Crystal, Space group, Case, Method, Remark, Result, experimental value
Hg₆SeS₂Te₃, P31m, -, DFT (r2SCAN), -, calculated band gap E_g 0.00 eV, -
L12 Fe3Pt, Pm-3m, +2% biaxial strain in the (001) plane, DFT-PBEsol, -, magnetic moment per atom 2.11 Bohr magnetons per atom, "unstrained Fe3Pt (Cu3Au (L1_2) type, ordered, Pm-3m): saturation moment per atom = 2.2 μB (extrapolated to 0 K, magnetization)"
BaTiO₃, Pm, -, DFT-PBEsol, doubtful, calculated band gap E_g 1.77 eV, "BaTiO3 (tetragonal, P4mm): band gap = 3.3 eV"
Pb₃CdSSe₃, R3m, "(0001)-plane biaxial strain: +2%, cell clamped out of plane", DFT-PBEsol, -, orientationally averaged effective hole mass (harmonic average) 0.217 m_0; total energy per atom referenced to zero strain 7.968 meV per atom; average in-plane stress (tensile positive) 2.438 GPa, -